Computed values

Si3N4(0001) (β phase, NH2: 6.0 nm⁻², NH: 6.0 nm⁻²), O atom (in Cl2OV; bonded to V) of the adsorbed product of the step N-H* + VOCl3 → N-VOCl2* + HCl, adsorbed at an areal density of 0.67/nm² / r2SCAN+rVV10 (remark: the product may have lower forms) / bond distance R(O–V): 1.58 Å / Δz above the uppermost heavy atom of the adsorbate-free surface: 1.8 Å